r²SCAN gives HgSbP (P3m1, No. 156) (remark: doubtful: it relaxed to a cell whose proportions differ from the given one's by over 8%; without LO-TO splitting) a highest-frequency Γ mode without LO–TO splitting of 281 1/cm.
rVV10 predicts that a neutral Se-on-Pt antisite (site 2 of 3) in VPt3Se8 (P2/m) (24-atom cell, from the pure elements) has an E_f of 1.67 eV.
TPSS predicts that a neutral Te monovacancy (V_{Te}) (site 4 of 5) in Ge6STe5 (Pm, No. 6) (supercell size: 24 atoms) has a computed maximum bandgap in the neighbourhood of the Fermi energy of 0.441 eV and a computed energy gap between occupied and unoccupied states of 0.441 eV.
r²SCAN predicts that the (11-20) surface of BaCuTeO6 (P312) (7.7 Å film) has a density of electronic states g(E) within roughly 0.2 eV on either side of the Fermi level of 0.610 states/eV per atom.
HSE gives Au8AgCuBa4Sb6 (I-42m, No. 121) a computed bandgap energy of 0.00 eV.
r2SCAN-L predicts that Be substituting for Pt (Be_{Pt}) in cooperite (PtS) (substitution level 1/16) (remark: doubtful: it includes the strain energy of another functional's geometry) has a substitution energy of -0.15 eV.
r²SCAN gives ZnNiPd2Sc4 (R-3m, No. 166) a lattice parameter along the a axis of 4.629 Å, a unit-cell edge length c of 22.63 Å, a density of 6.131 g/cm3, an average nearest-neighbour interatomic distance of 2.779 Å and a closest atom–atom distance of 2.730 Å.
HSE predicts that the (10-10) surface of Pb2Sn2SeTe3 (R-3m) (6.4 Å film) has a computed bandgap energy of 0.45 eV.